First-principles data

formula, symmetry, case, theory, remark, substitution energy [eV]
V2O5, C2/m, "Cl at the O position (3-fold site), substituted fraction x = 1/20", MS-B86bl, doubtful: it includes the strain energy of another functional's geometry, 2.35
Hf5BN4, I4/m, "O at the N position, substituted fraction x = 1/12", r2SCAN+D3(BJ), -, -1.20
Ga7P2Sb5, Cm, "Sn substituting for Ga (site 1 of 7), 1 in 21", PET-OMat-S (machine-learned potential), -, 0.74
Y2CSe, P63/mmc, "As at the C position, substituted fraction x = 1/8", HSE06, doubtful: it includes the strain energy of another functional's geometry, -1.83
ordered Cd0.75Hg0.25S, P-43m, "Al at the Hg position, substituted fraction x = 1/4", MS0, doubtful, -1.66
CsCl-type CoSi, -, "Sn at the Co position, substituted fraction x = 1/16", r2SCAN, "doubtful: the cells may differ in a second way, such as a distortion that only some of them made, so their differences needn't come from the stated change", 3.26
CdZn5S3Se3, Cm, "Li at the Zn position (site 3 of 5), substituted fraction x = 1/15", HSE06, doubtful: it includes the strain energy of another functional's geometry, 0.94
Mo3Te4, R-3, "Mn substituting for Mo, 1 in 12", HSE06, doubtful: it includes the strain energy of another functional's geometry, 1.92
Mg4La2PtPd, Amm2, "Y at the La position (next to 10 Mg and 3 Pd), substituted fraction x = 1/6", MACE-MPA-0 (machine-learned potential), -, 0.08
Cr3Ir, Pm-3n, "Nb substituting for Cr, 1 in 24", r2SCAN+rVV10, -, -0.27
Hf2TaS4Se2, P3m1, "Fe at the Ta position, substituted fraction x = 1/4", PET-OMat-S (machine-learned potential), doubtful: it includes the strain energy of another functional's geometry, 1.69
TaCoSi, Pnma, "Hf at the Ta position, substituted fraction x = 1/8", r2SCAN, -, -0.32
TiZnIn2, P4/mmm, "Ga at the Zn position, substituted fraction x = 1/8", PBEsol, -, 0.09
Sr2IrPt3Al4, C222, "Ag at the Pt position (4-fold site), substituted fraction x = 1/9", LDA, doubtful: it includes the strain energy of another functional's geometry, 1.84
SrCaAl4O8, Imm2, "F substituting for O (site 1 of 3), 1 in 24", r2SCAN, -, 2.58
chalcopyrite CuInTe2, -, "Ti at the In position, substituted fraction x = 1/10", r2SCAN, -, -0.11
Ga8P2As5Sb, Pm, "Zn at the Ga position (site 5 of 8), substituted fraction x = 1/16", BEEF-vdW, doubtful: it includes the strain energy of another functional's geometry, 0.46
Ba2LuIrO6, Fm-3m, "Pb at the Ir position, substituted fraction x = 1/4", r2SCAN, -, 0.73
hexagonal WC, P-6m2, "Cd at the W position, substituted fraction x = 1/18", OFR2, doubtful: it includes the strain energy of another functional's geometry, 5.87
NbWV2S8, Imm2, "Cl substituting for S (site 2 of 4), 1 in 16", r2SCAN+D3(BJ), -, -0.45
Sr2B2S5, P1, "P substituting for S (site 5 of 5), 1 in 20", r2SCAN+D3(BJ), doubtful: it includes the strain energy of another functional's geometry, 2.91
Ag2Cr2SiS6, C2/m, "P at the S position (3-fold site), substituted fraction x = 1/18", PET-OMat-S (machine-learned potential), not the ground state, 1.53
Sr2Ag4GaSn3, C222, "La at the Sr position, substituted fraction x = 1/6", PBEsol, -, -0.49
MgHfRhGa, F-43m, "In at the Ga position, substituted fraction x = 1/8", BEEF-vdW, -, 0.76
AgBC4N4, P-43m, "Ga at the N position, substituted fraction x = 1/16", PBEsol, -, 4.18
kagome-staircase Ni3V2O8, -, "Pt at the Ni position (site 2 of 2), substituted fraction x = 1/6", SOGGA11, doubtful: it includes the strain energy of another functional's geometry, 2.47
MgHg3Zn2S6, Cm, "As at the S position (next to 2 Hg and 2 Zn), substituted fraction x = 1/18", PET-OMat-S+D3(BJ) (machine-learned potential), -, 1.83
Ga5AlSb6, Pmm2, "In substituting for Al, 1 in 4", LDA, doubtful: it includes the strain energy of another functional's geometry, 0.26
wolframite-type InNbO4, -, "Bi at the Nb position, substituted fraction x = 1/4", optB88-vdW, doubtful: it includes the strain energy of another functional's geometry, 7.32
Ta4SiSe8, F-43m, "As at the Si position, substituted fraction x = 1/4", SevenNet-0 (machine-learned potential), -, 0.72
TbRuGa3, Pm-3m, "Ag at the Ru position, substituted fraction x = 1/6", optPBE-vdW, doubtful: it includes the strain energy of another functional's geometry, 0.91
ordered BaMg0.75Zn0.25, P4/mmm, "In at the Zn position, substituted fraction x = 1/4", PBEsol, doubtful, -0.68